r2SCAN meta-GGA predicts that TiTa2Al9 (C2/m) has a mean bond length at the Ta site for 12-fold coordination of 2.816 angstrom.